Formula & Theory & Remark & Shortest Hf–Si bond length between adsorbate and surface [Å] & Nearest-neighbour distance from adsorbate Hf to surface Hf [Å] & Shortest C–Si bond length between adsorbate and surface [Å] & Shortest C–Hf bond length between adsorbate and surface [Å] & Shortest Cl–Hf bond length between adsorbate and surface [Å] & Longest hafnium-carbon bond length in the adsorbate [Å] \\
\hline
Hf(cyclo[CCHCHCHCH])CpCl2 adsorbed on Si-terminated HfSi(210) (axes b < c < a) & rev-vdW-DF2 & an adsorbate's ring lies on the surface, and has nearly left its metal & 2.78 & 3.48 & 2.03 & 2.40 & 2.57 & 2.50 \\